Calculated properties

AuCs3Cl2 (I4/mmm, tetragonal); PBEsol+D3; V/N: 39 A^3/atom
PbCdSTe (Pmm2, orthorhombic); PBEsol+D3(BJ) (remark: doubtful: it includes the strain energy of another functional's geometry); enthalpy of formation: -0.3 eV/atom
MgAu2F8 (C2/m), -3% biaxial strain in the (001) plane; rVV10; energy difference ΔE with respect to the unstrained lattice: 11.67 meV per atom; average in-plane stress (tensile positive): -4.762 GPa
Sn2NaAgF6 (R3, rhombohedral); r2SCAN+D3(BJ) (remark: doubtful: it includes the strain energy of another functional's geometry); enthalpy of formation: -2.3 eV/atom
RbTaF6 (Fm-3m), +3% uniaxial strain along [111], other dimensions held; r2SCANh; calculated electronic band gap: 8.3 eV
TaAuAl (P63/mmc); r2SCAN-L; near-Fermi-level density of states (DOS, window half-width ≈ 0.2 eV): 0.643 states/eV per atom
BaSiCl5F (I4mm); DFT-PBEsol (remark: doubtful: the cell and its end members may not have kept one structure); formation energy referenced to the Fm-3m phases of BaSiF6 and BaSiCl6: -5.012 meV per atom
RhAgK2H6 (P-3m1, trigonal), on the lattice of Rb2AgRhH6; HISS; softest optical mode frequency at q = 0 (negative if unstable): -30.88 cm⁻¹